Computed values

## gaseous Pd(OH)(dmap), name: (1-dimethylamino-2-propoxo)(hydroxo)palladium
binary-encounter-Bethe (BEB) theory on G0W0 levels//ωB97X-D3(BJ) results
remark: not checked against measurements
total cross section for ionization by electron impact at 70 eV: 27.5 Å²
total cross section for ionization by electron impact at 100 eV: 27.2 Å²
total cross section for ionization by electron impact at 200 eV: 22.3 Å²
total cross section for ionization by electron impact at 500 eV: 13.4 Å²
total cross section for ionization by electron impact at 1000 eV: 8.21 Å²

## N on O's site near the interface of SiO2 on the polar faces of GaN, 1.2 Å into the amorphous SiO2 from interface 2, the N face, (000-1), of GaN against SiO2, at a site bonded to 2 Si, Fermi level at the VBM of GaN, against N2 molecules and O2 molecules
r²SCAN results
remark: one site in one model; includes a wider rearrangement of the stack; not converged with the cell's size; not checked against measurements
ΔE_f, charge state +2: 2.33 eV
ΔE_f, charge state +1: 2.34 eV

## Ru_6/SiO2(101) (α-cristobalite, 4.9 NH2 nm⁻²), lowest-lying isomer found, unreacted with the support
rev-vdW-DF2 results
remark: the same calculation in r2SCAN+rVV10 missed its lab check; may include a change of the surface itself; an atom lies within the surface; includes the cost of raising sunken adatoms to the surface; includes a change of depth between the clusters; the surface is metastable, as it has a lower form
energy to remove one atom from the cluster as an isolated adatom: 2.65 eV

## HfSi2 (Cmcm), free-standing [100] NW (diameter 1.3 nm), Hf10Si20 per period, 30 atoms in total
RPBE on rescaled r2SCAN geometries results
remark: partly reconstructed from the ideal cut
g(E_F), electronic density of states per atom at the Fermi level: 0.479 states/(eV atom)